Computed values

crystal & case & method & remark & activation barrier (from the adsorbed state) [eV] & transition-state energy (relative to the separated reactants) [eV] \\
\hline
hydroxylated α-quartz SiO$_{2}$(0001) with 9.7 geminal silanols per nm² & etch step (*O)SiF3 + HF(g) + H2O(g) → *OH + H2O(g) + SiF4(g) (HF breaking the last Si-O back bond, with H2O as the proton's relay; once the site has reacted with 1 HF), 1.44 nm² supercell & ωB97M-V//r2SCAN+rVV10 with a CCSD(T) cluster correction & r2SCAN+rVV10 missed its lab check on barriers; a higher saddle may lie on the way & 1.14 & 0.15 \\